r2SCAN gives orthorhombic Ca2Sn in Pnma an electronic permittivity by r2SCAN of 14.18.
r²SCAN+rVV10 gives tetragonal Tl2CdSiTe4 in I-42m an energy of formation of -0.3 eV per atom.
r²SCAN+U predicts that rhombohedral MnGe(BO3)2 in R-3 has a calculated band gap of 4.0 eV.
r²SCAN+rVV10 predicts that Li2ScZrSb8O15N in C2 (gap: HSE06, wavelength: 589, thickness: 500) has a calculated Kane energy of the transition across the least direct gap of 0.20 eV.
Boltzmann equation in r²SCAN gives monoclinic CdV2O6 in C2/m (temperature: 300) a mean lattice thermal conductivity at 300 K by the Boltzmann equation in r2SCAN of 3.74 W/(m K), a lattice thermal conductivity in its worst direction at 300 K by the Boltzmann equation in r2SCAN of 1.83 W/(m K), a ratio of the best direction's lattice thermal conductivity to the worst's at 300 K by the Boltzmann equation in r2SCAN of 3.39, a mean width of the phonons, as a share of their frequency, at 300 K by the Boltzmann equation in r2SCAN of 3.49 % and a share of the lattice thermal conductivity that is tunnelling between modes at 300 K by the Boltzmann equation in r2SCAN of 10.11 %.
PBEsol with the coupling to phonons gives tetragonal ZrNbC2 in P4/nmm a Sommerfeld coefficient γ of 5.47 mJ/(mol K²).
r2SCAN predicts that tetragonal Nd2SmGa5O12 in I41/acd has a density of 6.65 g/cm³ and an energy above competing phases of 0 meV/atom.
HSE06 gives FeOs2GaAlSi3 in P-1 a calculated band gap of 1.0 eV.